First-principles data

* rhombohedral Nb$_{2}$RuCo$_{3}$ (space group #166): LDA (VWN) calculated band gap E$_{g}$ 0.0 eV
* tetragonal ScRuC$_{2}$ (space group #129): r2SCAN minimum optical phonon frequency ω$_{min}$ at the Γ point (imaginary modes negative) 84.12 cm⁻¹
* monoclinic IrNi$_{3}$Ge$_{2}$Si$_{2}$ (space group #6), +1.2% uniaxial strain along [001]: r2SCAN average DOS within approximately ±0.2 eV of the Fermi level 0.269 states/eV per atom, elastic strain energy 1.026 meV/atom, axial stress under uniaxial loading (tensile positive) 2.020 GPa
* orthorhombic Au$_{2}$B (space group #58), at 4 GPa: r2SCAN-L average DOS within approximately ±0.4 eV of the Fermi level 0.309 states/eV per atom
* Ca3Au2Hg2Sb4 (space group P-3m1): MACE-MPA-0 (machine-learned potential) second-order elastic constant C$_{44}$ 1.20 GPa, Poisson's ratio (Voigt–Reuss–Hill average) 0.416
* CdHg2S2Se (space group Cmc21): WC calculated band gap E$_{g}$ 0.0 eV
* TiP-type HfAs: PET-OMAD-S (machine-learned potential) cell volume per atom 19 Å³ per atom
* Mg7S5SeTe (space group R3m): PET-OMat-S (machine-learned potential) second-order elastic constant C$_{44}$ 14.85 GPa, Poisson's ratio (Voigt–Reuss–Hill average) 0.349, longitudinal sound velocity v$_{l}$ (polycrystalline) 5.254 km/s, v$_{t}$ (polycrystal) 2.531 km/s, Debye temperature derived from elastic moduli 289.6 K